DFT results

HSE06+D3(BJ) gives ZrTiSe6 (Pm) a mixing energy relative to ZrSe$_3$ and TiSe$_3$ in the P21/m structure of 14.19 meV/atom.